Computed values

Compound & Symmetry & Case & Functional & ⁶⁹Ga nuclear quadrupole coupling eQV_zz/h [MHz] & Voronoi spin population of the atom [electrons] \\
\hline
InGaZnO4 & P2/m & Mn on Ga's site, Ga and Zn ordered in rows, charge 0, spin 2, about Cs symmetry, nucleus: Ga with 5 O at 1.90 to 2.08 Å, 3.03 Å from the atom with the most spin & DD-PBE0 on HSE06 geometries & 9.87 & 0.004 \\
GaN & - & Fe at an interstitial site (Fe_i), charge +2, spin 2, about Cs symmetry, nucleus: Ga with 4 N at 1.93 to 1.98 Å, 4.06 Å from the atom with the most spin, mean of 2 alike & r²SCAN on HSE06 geometries & 16.8 & 0.014 \\